{"compound": "amorphous HfO₂ slab terminated by 6.7 F per nm²", "system": "reaction MoCl5 → MoCl4* + Cl*, cell footprint 1.19 nm², gas pressure set to 10 Pa", "method": "transition-state theory on rev-vdW-DF2//r2SCAN+rVV10", "remark": "this method missed its lab check on sticking probabilities; a lower path may exist; one patch of a glass that a learned potential made; the product can fall back, so it assumes a further step that takes 1 s; the slab has a lower form", "log10 of the site-normalised net rate (s⁻¹) at 150 °C, parallel reactions not considered": 4.1, "log10 of the site-normalised net rate (s⁻¹) at 250 °C, parallel reactions not considered": 2.1, "log10 of the site-normalised net rate (s⁻¹) at 350 °C, parallel reactions not considered": -0.4, "log10 of the site-normalised net rate (s⁻¹) at 450 °C, parallel reactions not considered": -2.2}